Simulation summary

| Compound | Symmetry | Theory | Calculated least direct gap [eV] | expt. |
|---|---|---|---|---|
| zirconium(II) iodide | P63/mmc | hybrid DFT (HSE06) | 1.62 | ZrI2 (α (β-MoTe2 type), P21/m): band gap 0.1 eV (approximate, electrical) |
| SiC | P63 | hybrid DFT (HSE06) | 3.38 | SiC (cubic, F-43m): smallest direct gap 6.0 eV (300 K) |